Calculated properties

Cu7Ag (space group Fm-3m), dilute B solute by r2SCAN meta-GGA -> ΔH_sol(B on Cu site) 1.93 eV, solution energy of B on the Cu site at saturation 1.93 eV, volume change per B atom substituting for Cu -1.4 Å3